{"compound": "alpha-aluminum oxide", "space_group": "R-3c", "system": "substitutional chlorine on the oxygen site (ClO), charge +1, no free-carrier scattering, averaged over directions", "method": "r2SCAN + T-matrix and Boltzmann transport", "remark": "this method missed its lab check on dopants that give free carriers; the defect's scattering is probably a little low", "defect concentration at which κ_latt(300 K) is 10% below its defect-free value [cm⁻³]": 6.4e+19}
{"compound": "O_i in a-InGaZnO4 (quench rate 270 K/ps)", "system": "at a site where it rests at charge 0 as a peroxide ion, with O bonded to In at 2.17 Å, In at 2.23 Å, In at 2.24 Å, and O bonded to Ga at 1.90 Å, In at 2.25 Å", "method": "HSE", "remark": "a learned potential made the glass; not checked against measurements, and a related check on crystals missed; a single hole may be bound too weakly; one site in one model; a lower form of another sort isn't counted", "effective electron correlation energy (U) [eV]": -0.84}
{"compound": "the gas-phase reaction AsI3 + NH3 → AsI2(NH2) + HI", "method": "PBE0-D3(BJ)", "remark": "not checked against measurements; the saddle lies below the separated products; the barrier from the reactants' complex may be much higher", "ΔH‡ (298 K), one step, relative to separated reactants [kJ mol⁻¹]": 49.6, "entropy change from separated reactants to the transition state of one step (298 K, 1 bar) [J/(mol K)]": -137}
{"compound": "reactant-side complex (gas-phase silylation, NbF5 + SiH2Cl2 → Nb(SiHCl2)F4 + HF)", "system": "singlet", "method": "ωB97X-D3(BJ)", "entropy relative to the separated reactants at 298 K and 1 bar [J/(mol K)]": -146.9, "d(Nb–Cl) of the additional bond between the reactants [Å]": 2.79, "MBO(Nb–Cl) for the additional bond between reactants 1 and 2": 0.35, "total Hirshfeld charge of the reactant 1 fragment [e]": -0.15}
{"compound": "TaN", "space_group": "Fm-3m", "system": "randomly placed O atoms on N sites, 12.0 per 100 lattice sites, or 24% of the N sites", "method": "GGA-PBEsol", "remark": "the perfect host distorts too; the lattice partly rebuilt itself on relaxing; a cell changed shape, which a film might not allow", "minimum O–O nearest-neighbor distance [Å]": 2.36, "minimum interatomic distance r_min for O-N pairs [Å]": 2.43, "minimum interatomic distance r_min for O-Ta pairs [Å]": 1.95, "minimum N–N nearest-neighbor distance [Å]": 2.56, "minimum interatomic distance r_min for N-Ta pairs [Å]": 2.00, "minimum Ta–Ta nearest-neighbor distance [Å]": 2.58}
{"compound": "Ta-O bond breaking by H2O, with assistance from NH3, in the water-solvated TaO(OH)2-OTaO(OH)2 cluster model of Ta2O5", "system": "3 further explicit waters, etchant at 1 mol/L, hydrolysis", "method": "LC-ωPBE-D3(BJ)/SMD//B3LYP-D4", "remark": "this method missed its lab check; rough, as its top isn't a saddle; the metal has fewer neighbors than in many solids, so may react far more easily than its film; the metal may hold too few waters; ωB97M-V's barriers on metals are below measured ones; forms with a further bridge, which can be much lower, were left out", "Gibbs free energy of activation ΔG‡ at 25 °C for the greatest climb from the reactants or any previously reached minimum [kJ mol⁻¹]": 62.5, "base-10 logarithm of the per-bond Eyring rate in s⁻¹ at 25 °C and an etchant concentration of 1 mol L⁻¹": 1.8}
{"compound": "transition state of the gas-phase abstraction Ir(MeCp)(chd) + CH3 → Ir(cyclo[C(CH2)CHCHCHCH])(chd) + CH4", "system": "doublet path; chd: 1,3-cyclohexadiene", "method": "ωB97X-D3(BJ)", "absolute frequency of the imaginary mode [cm^-1]": 1786, "total Hirshfeld charge of the reactant 1 fragment [e]": 0.01, "net spin population (α − β) on the first reactant moiety": 0.48}
{"compound": "CH3CHCH2* dissociation to CH3CHCH* + H* on the CoSi(100) surface exposing both Co and Si", "method": "harmonic transition-state theory on RPBE//rev-vdW-DF2", "base-10 logarithm of the forward reaction rate constant in s⁻¹ at 200 °C": 2.7, "base-10 logarithm of the forward reaction rate constant in s⁻¹ at 300 °C": 4.4, "base-10 logarithm of the forward reaction rate constant in s⁻¹ at 400 °C": 5.6, "log10(k_rev/s⁻¹) at 300 °C, per site at unit coverages": 5.2, "log10 of the reactive sticking probability at 300 °C": -9.2}
{"compound": "Be/Ge co-substituted wurtzite AlN with cation-site fractions of 4.17% Be and 4.17% Ge", "system": "stress-free, one quasi-random Al44Be2Ge2N48 cell", "method": "HSE", "v_L along c at constant D [km/s]": 10.95}
{"compound": "bare RuAl (110) substrate", "system": "Ru atom (bonded to 7 C, and to 2 Al of the surface) of intact adsorbed tricarbonyl(2,3-dimethylbutadiene)ruthenium, coverage 1.00 per nm²", "method": "r2SCAN ΔSCF on r2SCAN+rVV10 geometries", "remark": "its lab check passed, but had no case like this; at best metastable, as a reacted form is lower; less sure for a transition metal in a compound", "ruthenium 3d5/2 core-electron binding energy shift (ΔCEBE) from the same level in the substrate [eV]": 1.60, "initial-state contribution to the Ru 3d5/2 core-level shift relative to the substrate peak [eV]": 1.33, "final-state component of the Ru 3d5/2 CLS (referenced to the substrate line) [eV]": 0.27}
{"compound": "pair of neutral Ba and Tl atoms in vacuum", "system": "lowest electronic state found, head-on collision, by centre-of-mass energy", "method": "scalar-relativistic CCSD(T)", "remark": "not checked against measurements", "minimum approach distance at an energy of 300 eV [Å]": 1.056, "minimum approach distance at an energy of 1000 eV [Å]": 0.792, "minimum approach distance at an energy of 3000 eV [Å]": 0.581}
{"compound": "indium zinc oxide (amorphous, 1 In per 1 Zn)", "system": "Zn atom (neighbours O at 1.92, 1.95 and 2.06 Å; H at 1.73 Å; nearest metal Zn at 2.83 Å; 1.73 Å from the defect) at an O vacancy holding one H (charge +1; as H on metal; the missing O was bonded to 3 In and 1 Zn; nearest metals Zn at 2.0 Å, In at 2.2 Å, In at 2.2 Å, In at 2.7 Å and Zn at 3.3 Å)", "method": "HSE06 on r2SCAN geometries", "remark": "such values missed their lab check; a learned potential made the glass", "C_Q(⁶⁷Zn) [MHz]": 19.8, "EFG asymmetry parameter η": 0.75}